When Ni₈LaSrB₂ (P6/mmm) is calculated with r2SCAN meta-GGA, the V/N is 12.8 A^3/atom. We ran optB86b-vdW on YPSe₄ (P1̄) and found that its magnetic moment is 0.00 μB/atom. We ran r2SCAN meta-GGA on InAg₃Mg₂La₃ (Amm2) and found that its ΔHf is -0.36 eV atom⁻¹. When Ir₆Sr₄O₁₉ (I23) is calculated with r2SCAN meta-GGA, the largest atomic magnetic moment is 0.51 Bohr magnetons, the magnetization is 0.00 T, the abs(P(EF)) is 0.00 % and the ferromagnetic stabilization energy relative to the lowest competing magnetic order is -19 meV per magnetic atom.